First-principles data

MS1 predicts that AgInSiSe4 (space group #82) has a hole effective mass (harmonic mean over directions) of 1.095 m0. optB88-vdW predicts that Ti4MoWAl6 (space group #12) (under uniaxial strain of +1.6% in the [010] direction) has a calculated band gap of 0.00 eV. HSEsol gives Ti2ZnGe (space group #123) a lowest optical phonon frequency at Γ (imaginary shown as negative) of 173.2 cm^-1. SCAN+rVV10 predicts that InGaPSb (space group P3m1) has a mean atomic volume of 27.0 Å^3/atom.